First-principles data

Task: estimate the HISS result for a dangling bond on a Ge atom bonded to three O, with Cl added, near the interface of GeO<sub>2</sub> on Ge(001) (3.6 Å into the amorphous GeO2 from interface 2) (remark: one site in one model; a nearby site is lower; a lower state of another sort isn't counted; the site was built around H, so may be tight; a lower structure may be missing; not checked against measurements).
Answer: energy released on binding a free Cl atom, with the defect in charge state 0 both before and after 3.54 eV and chlorine binding energy referenced to the free atom for a Fermi level in the middle of the germanium band gap (positive when bound) 3.54 eV

Q: What does r²SCAN with semicore states give for a Zn atom (bonded to 4 O at 1.87 to 2.38 Å) in amorphous gallium zinc oxide with an atomic Ga:Zn ratio of 1:5 (defect-free, quenched sample 7) (remark: such values missed their lab check; a learned potential made the glass)?
A: The nuclear quadrupole coupling constant C_Q of ⁶⁷Zn is 43.1 MHz.

Q: What does r²SCAN give for N on O's site next to Zr on La's site in hexagonal La2O3 (space group P-3m1) (charge 0, at a 4-fold site of O, C3v symmetry, local vibrational mode: the highest of 2, mainly a stretch of Zr-N) (remark: its lab check passed, but had no case like this)?
A: The harmonic ¹⁴N → ¹⁵N isotope shift for the defect N atom is -16.3 cm⁻¹.

Q: What does r²SCAN give for an Y atom inserted into amorphous TiSi (relaxed from the largest voids, mean over sites) (remark: this method missed its lab check; a learned potential made the glass; single hops understate the barrier to diffusion)?
A: The lowest hopping barrier (single jump) is 2.31 eV and the solution energy at the saddle point of the lowest-barrier hop, relative to bulk Y is 2.35 eV.

Q: What does rev-vdW-DF2 give for the surface step CoH(PF<sub>3</sub>)<sub>4</sub>* + H* → Co(PF<sub>3</sub>)<sub>4</sub>* + H<sub>2</sub>* on the Co/Si-terminated (110) face of CoSi<sub>2</sub> (remark: this method missed its lab check)?
A: The activation energy relative to the separately adsorbed reactants is 0.67 eV.

Q: What does r²SCAN molecular dynamics give for the recoil ejection of SiCl from the surface of chlorine-terminated Si<sub>0.5</sub>Ge<sub>0.5</sub> (100) in the 2×1 reconstruction with singly capped dimer atoms (kick along the outward normal to the group SiCl as a whole, which has 2 Si-Si and 1 Si-Ge bonds to the surface and whose Si lies 2.10 Å below the highest atom, 1.22 nm² cell at 0 K, one trajectory after a recoil of 8.721 eV)?
A: The normal translational energy of SiCl at t = 120.33 fs is 1.04 eV and the normal translational energy of SiCl at t = 151.7 fs is 0.81 eV.

Q: What does r²SCAN with a full core hole give for an O atom (of a hydroxyl; neighbours Ga at 2.00 Å (which has 4 O), In at 2.28 Å (5 O), Zn at 2.37 Å (5 O); H at 0.974 Å; 0.97 Å from the defect) at interstitial H (charge +1; as a hydroxyl; nearest metals Ga at 2.4 Å, Zn at 2.8 Å, In at 2.8 Å, In at 3.4 Å and In at 3.5 Å) in amorphous In-Ga-Zn oxide (In:Ga:Zn = 2:3:1) (1 eV broadening, energy scale calibrated to ZnO's measured peak) (remark: such values missed their lab check; a learned potential made the glass)?
A: The onset energy of the oxygen K-edge NEXAFS spectrum at the 0.25 Mb level is 533.65 eV, the absorption-weighted mean photon energy ⟨E⟩ at the O K edge from 528 to 548 eV is 539.09 eV and the energy of the sole O K-edge XANES peak is 535.9 eV.

Q: What does HSE06-D3(BJ)//r²SCAN+rVV10 give for the reaction Si-O-H* + ZrCl4 → Si-O-ZrCl3* + HCl (next cycle's ligand exchange; following O-H* + SiCl4 → O-SiCl3* + HCl and then O-SiCl3* + H2O → O-SiCl2(OH)* + HCl and then O-SiCl2(OH)* + H2O → O-SiCl(OH)2* + HCl and then O-SiCl(OH)2* + H2O → O-Si(OH)3* + HCl; the grafted Si is bonded to one O of the surface) on α-cristobalite SiO<sub>2</sub>(101) surface with 4.9 single silanol groups/nm² (1.63 nm² cell) (remark: not checked against measurements)?
A: The adsorption energy E<sub>ads</sub> of the reactant (negative = exothermic) is -1.50 eV, the ΔE<sub>rxn</sub> (separated reactants → separated products) is -0.65 eV, the ΔE<sub>rxn</sub> from separated reactants to products still adsorbed on the surface is -0.94 eV and the desorption energy of the gas-phase product is 0.29 eV.

Task: estimate the GGA-PBEsol result for the band of the antisymmetric Hf-N stretch of N bonded to two C and Hf (mixed with the rock of CH3 bonded to N; symmetric N-C stretch of CH3 bonded to N; 2 modes per cell) at the reacting site after the step Si-H* + Hf(NMe2)4 → Si-Hf(NMe2)3* + HNMe2 on (0001) face of 4H-SiC with each surface silicon capped by a single hydrogen atom (1.0 nm² cell) (remark: the product may have lower forms).
Answer: intensity-weighted centroid of the harmonic frequencies 530 cm⁻¹

Q: What does PBEsol + Kubo-Greenwood give for randomly placed Ru atoms on Ni sites in NiAl (space group Pm-3m) (2.8 per 100 lattice sites, or 6% of the Ni sites, atoms at rest, averaged over directions)?
A: The ρ<sub>0</sub> is 15.0 uOhm cm and the residual resistivity per unit defect concentration is 5.3 μΩ cm per % of sites.

Q: What does RPBE ΔSCF on r²SCAN+rVV10 geometries give for a C atom (bonded to H, 2 C and Ir; one of 5 alike) of intact adsorbed (1,3-cyclohexadiene)(methylcyclopentadienyl)iridium on uncovered (111) face of copper (coverage 0.67 per nm²) (remark: its lab check passed, but had no case like this; partly dissociated, with a bond stretched by over 18%)?
A: The C 1s core-level binding energy relative to E<sub>F</sub> (calibrated against one experimental peak) is 284.16 eV.

Task: estimate the ωB97M-V/SMD//B3LYP-D4 result for the transition state in the aqueous oxidation of the Ge-Si bond of GeH3-SiH3 (a cluster model of SiGe) by H2O2 with HCl (3 further explicit waters, etchant at 1 mol/L, its parts already together, one-step oxidation; at this point: Ge-O forms, Si-O forms, Ge-Si breaks, O-O breaks and 2 H transfers).
Answer: Wiberg bond order between the central Ge and the leaving Si 0.83, IAO charge on the central Ge atom 0.17 e, IAO charge q(Si) of the leaving atom 0.61 e and Wiberg index for the partially formed Ge-O bond 0.11

Task: estimate the BEEF-vdW on rescaled rev-vdW-DF2 geometries result for substitutional H at a top-layer Al site of the Al-terminated γ-TiAl(110) surface (indices of the four-atom cell, H sits at the side of the vacancy, whose formation is included) (remark: the same calculation in rev-vdW-DF2 missed its lab check on pure metals).
Answer: substitution energy E<sub>sub</sub>, H on Al site, μ_H = ½ μ(H<sub>2</sub>, gas), μ_Al = μ(bulk Al) 0.78 eV and segregation energy ΔE<sub>seg</sub> referenced to a like site 5.5 Å beneath the surface (negative values favour this site) -1.45 eV

Q: What does DD-PBE0 on HSE06 geometries give for Mg incorporated on the Hf sublattice in o-hafnium dioxide (space group Pca2<sub>1</sub>) (charge -1, spin 1/2, about C1 symmetry, nucleus: Hf with 7 O at 2.02 to 2.24 Å, 2.24 Å from the atom with the most spin) (remark: this charge is never the stable one; the electron may be partly the host's own)?
A: The integrated spin magnetization in the atom's Voronoi volume is -0.010 electrons.

Q: What does r²SCAN give for the •Ga≡N3 defect near the interface of SiO<sub>2</sub> on polar-face Al<sub>0.25</sub>Ga<sub>0.75</sub>N (0.6 Å into the Al0.25Ga0.75N from interface 1, the metal face, (0001), of Al0.25Ga0.75N against SiO2, total charge 0, reaction: among the atoms of Ga-H + HCl, a step that breaks Ga-O, Ga-H and Cl-H and forms Al-Cl and H-H) (remark: one path at one site in one model; a more direct path may be much lower; an end point may not be fully relaxed; may include a change elsewhere in the stack; more than one step, with one saddle converged; the path dips below its end; not checked against measurements)?
A: The back-reaction barrier, E<sub>b</sub>,rev is 1.37 eV.

Task: estimate the r²SCAN with semicore states result for an O atom (bonded to 4 In at 2.11 to 2.37 Å) in amorphous indium gallium oxide with an atomic In:Ga ratio of 2:1 (defect-free, quenched sample 8) (remark: such values missed their lab check; a learned potential made the glass).
Answer: ¹⁷O quadrupolar coupling constant C_Q 1.91 MHz

Task: estimate the r²SCAN ΔSCF result for an O atom (neighbours Ga at 1.98 Å (which has 4 O), In at 2.10 Å (5 O), Zn at 2.11 Å (4 O); 2.47 Å from the defect) at an O vacancy holding one H (charge +1; as H on metal; the missing O was bonded to 1 In, 1 Ga and 1 Zn; nearest metals Ga at 1.8 Å, Zn at 2.0 Å, In at 2.2 Å, In at 3.3 Å and In at 3.7 Å) in amorphous multicomponent oxide with In, Ga and Zn cations in a mole ratio of 10:1:1 (remark: not checked against measurements; a learned potential made the glass; the structure isn't a minimum in HSE06; without the cell's charged background, about 0.2 eV higher per unit of positive charge).
Answer: O 1s binding energy relative to the average for oxygen in the defect-free film -0.01 eV

Task: estimate the r²SCAN result for the Ge atom at the [1-100]-axis symmetric tilt grain boundary on the (11-22) plane of hcp Ru (substituting on the most compressed Ru site, one solute atom per 0.95 nm²) (remark: this method missed its lab check).
Answer: dopant or impurity segregation energy, bulk Ru substitutional site as zero (negative if trapped) -0.09 eV

Q: What does PBE0-D3(BJ)/SMD//B3LYP-D4 give for the breaking of the Ge–F bond in Ge(OH)<sub>3</sub>-F by aqueous HF<sub>2</sub>⁻ (3 further explicit waters, etchant at 1 mol/L, associative path) (remark: this method missed its lab check)?
A: The free energy of the pre-reaction complex with respect to the isolated reactants at 25 °C is 1.9 kJ/mol, the G(TS1) − G(separated reactants) for Ge–F bond formation with H transfer at 25 °C is 18.0 kJ/mol, the free energy ΔG of the reaction intermediate referenced to infinitely separated reactants (adduct, 25 °C) is -10.0 kJ/mol, the ΔG‡ of the second TS (Ge–F scission with H transfer, 25 °C) measured from the separated reactants is 14.1 kJ/mol and the ΔG(separated reactants → product complex) at 25 °C is -10.3 kJ/mol.

Q: What does r²SCAN on HSE06 geometries give for a S–Pt defect pair (S<sub>Si</sub>–Pt<sub>Si</sub>) in elemental silicon (Si) (charge +1, spin 1/2, about C1 symmetry, nucleus: Pt with 3 Si at 2.33 to 2.35 Å and 1 S at 2.45 Å, part of the defect and with the most spin)?
A: The integrated spin magnetization in the atom's Voronoi volume is 0.226 electrons.

Q: What does ωB97X-D3(BJ) give for gaseous FeCpMe(CO)2⁻ (doublet, anion of: dicarbonyl(cyclopentadienyl)(methyl)iron)?
A: The Hirshfeld spin population ρ<sub>s</sub>(Cp) is 0.12, the spin population on the CH₃ ligand from Hirshfeld analysis is -0.04, the minimum Hirshfeld spin population of an individual coordinated CO is -0.04 and the Hirshfeld spin pop. per CO ligand (max) is 0.13.

Task: estimate the r²SCAN+rVV10 result for the band of the O-H stretch of hydrogen-bonded OH bonded to three Al (3 modes per cell) at the reacting site before the step O-H* + SiMe3(NMe2) → O-SiMe3* + HNMe2 on hydroxylated alpha-Al<sub>2</sub>O<sub>3</sub> (1-102) carrying 4.1 × 10¹⁴ terminal and 4.1 × 10¹⁴ bridging OH per cm² (1.2 nm² cell).
Answer: mean bond distance of the stretching bonds 1.013 angstrom, bond-parallel Cartesian force constant k<sub>∥</sub> between the two bonded atoms 28.9 eV/Å² and H···O H-bond distance 1.65 angstrom

Q: What does RPBE on rescaled r²SCAN geometries give for an unsupported 0.82-nm-thick nanosheet with (11-20) faces, made of Al<sub>3</sub>Cu<sub>2</sub> (space group P-3m1) (4 atomic layers)?
A: The DOS at E<sub>F</sub> is 0.328 states/(eV atom).

Q: What does HSE give for a Si dangling bond (backed by two Si and one O) with B in place of the Si near the interface of HfSiO4 on Si(001) (0.7 Å into the Si from interface 1, the upper (001) face of Si against HfSiO4) (remark: one site in one model; one charge is only metastable; includes a wider rearrangement of the stack; the carrier is trapped on other atoms nearby; this method missed its lab check)?
A: The ε(+2/+1) − E<sub>VBM</sub>, Si is -0.03 eV.